| compound | symmetry | case | functional | result |
|---|---|---|---|---|
| Co5Y2P2 | P4/mmm | - | DFT (PBEsol) | total magnetic moment per atom 0.06 μ_B/atom |
| Al3Ga3Sb2PAs3 | Cm | ε_[100] = -3%, uniaxial | DFT (PBEsol) | hole conductivity effective mass (directional harmonic mean) 0.152 m_e; energy difference ΔE with respect to the unstrained lattice 7.100 meV/atom; uniaxial stress (tension positive) -3.037 GPa |
| Ga6Al2P5Sb3 | R3m | - | PET-OMAD-S (machine-learned potential) | G_H 33.62 GPa; Young's modulus (Voigt–Reuss–Hill average) 86.00 GPa; elastic stiffness c11 110.8 GPa; elastic stiffness c12 42.18 GPa; elastic stiffness c13 36.46 GPa; elastic stiffness c33 133.5 GPa |
| Ta5CN4 | R-3m | - | rSCAN | density of states N(E) averaged over approximately E_F ± 0.2 eV 0.340 states/eV per atom |
| NiSr2O3Br | P4/nmm | using the Sr2NiO3Cl cell parameters | PBEsol+DMFT | largest local d moment surviving at long times in the paramagnet 0.885 Bohr magnetons; max. d-shell μ_inst 1.439 Bohr magnetons; QP mass enhancement 2.684 |
| ScB3N4 | P-43m | P-43m configuration | SCAN | mean atomic volume 7.8 Å^3/atom |
| Ni2VTi2Zr3 | C2 | - | PET-OMat-S (machine-learned potential) | mean atomic volume 16.9 Å^3/atom |
| AlGaCuAu | F-43m | using the NiCuGaAl cell parameters | HSEsol+SOC | density of states N(E) averaged over approximately E_F ± 0.2 eV 0.228 states/eV per atom; average Fermi velocity 7.691 10⁵ m/s |
| CSe2 | P42/mnm | initialized in the P41212 phase | r2SCAN+rVV10 | mean atomic volume 29.9 Å^3/atom |
| Pu2O2S | P-3m1 | +0.8% uniaxial strain along [0001] | DFT (PBEsol) | mean transverse strain ε_trans -0.217 % |
| WTiZrHfS8 | P2/m | - | rev-vdW-DF2 | density of states N(E) averaged over approximately E_F ± 0.4 eV 0.381 states/eV per atom |
| MoTiNbS6 | P3m1 | - | rVV10 | formation energy from the elements -1.13 eV per atom |